With GGA-PBEsol, we obtain for the Y-Rh-Zn compound Y2Rh2Zn (C2/c, No. 15) a lowest Γ-point phonon frequency excluding acoustic modes (imaginary reported as negative) of 74.43 cm^-1.